Pd2Si (palladium silicide) (#189), platinum impurity atoms dissolved, chemical-potential range limited by precipitation of the pure elements or by vacancies forming spontaneously, without other compounds as competing phases | optB86b-vdW on r2SCAN geometries (remark: not checked against measurements; this route is in doubt) | activation energy for interstitial diffusion at equilibrium under Pd-rich conditions, referenced to the most stable site 2.01 eV | activation energy for interstitial diffusion at equilibrium under Si-rich conditions, referenced to the most stable site 3.02 eV
ZrN (zirconium nitride) (#225), vanadium impurity atoms dissolved, chemical-potential range limited by precipitation of the pure elements or by vacancies forming spontaneously, without other compounds as competing phases | optB86b-vdW on r2SCAN geometries (remark: not checked against measurements) | activation energy for interstitial diffusion at equilibrium under Zr-rich conditions, referenced to the most stable site 6.59 eV | activation energy for interstitial diffusion at equilibrium under N-rich conditions, referenced to the most stable site 9.40 eV
Nb4N3 (#139), chromium impurity atoms dissolved, chemical-potential range limited by precipitation of the pure elements or by vacancies forming spontaneously, without other compounds as competing phases | r2SCAN meta-GGA (remark: not checked against measurements) | activation energy for interstitial diffusion at equilibrium under Nb-rich conditions, referenced to the most stable site 6.72 eV | activation energy for interstitial diffusion at equilibrium under N-rich conditions, referenced to the most stable site 8.34 eV
MoN (molybdenum mononitride) (#62), sodium impurity atoms dissolved, chemical-potential range limited by precipitation of the pure elements or by vacancies forming spontaneously, without other compounds as competing phases | RPBE on r2SCAN geometries (remark: not checked against measurements; the perfect host can distort, which makes this less sure; this route is in doubt) | activation energy for interstitial diffusion at equilibrium under Mo-rich conditions, referenced to the most stable site 8.97 eV | activation energy for interstitial diffusion at equilibrium under N-rich conditions, referenced to the most stable site 9.41 eV
Ta (tantalum) (#136), zinc impurity atoms dissolved | r2SCAN meta-GGA (remark: this method missed its lab check) | equilibrium interstitial diffusion activation energy Q, measured from its lowest-energy site 3.70 eV
Ni2Si (dinickel silicide) (#62), cobalt impurity atoms dissolved, chemical-potential range limited by precipitation of the pure elements or by vacancies forming spontaneously, without other compounds as competing phases | optB86b-vdW on r2SCAN geometries (remark: not checked against measurements) | activation energy for interstitial diffusion at equilibrium under Ni-rich conditions, referenced to the most stable site 3.49 eV | activation energy for interstitial diffusion at equilibrium under Si-rich conditions, referenced to the most stable site 4.29 eV
CoSi2 (cobalt disilicide) (#225), iron impurity atoms dissolved, chemical-potential range limited by precipitation of the pure elements or by vacancies forming spontaneously, without other compounds as competing phases | optB86b-vdW on r2SCAN geometries (remark: not checked against measurements) | activation energy for interstitial diffusion at equilibrium under Co-rich conditions, referenced to the most stable site 2.91 eV | activation energy for interstitial diffusion at equilibrium under Si-rich conditions, referenced to the most stable site 2.94 eV
TaN (P-62m), dissolved V, rich limits set by the pure elements or spontaneous vacancies, ignoring other compounds | PBEsol on r2SCAN geometries (remark: not checked against measurements; may not be converged with the cell's size; this route is in doubt) | activation energy for interstitial diffusion at equilibrium under Ta-rich conditions, referenced to the most stable site 8.48 eV | activation energy for interstitial diffusion at equilibrium under N-rich conditions, referenced to the most stable site 11.16 eV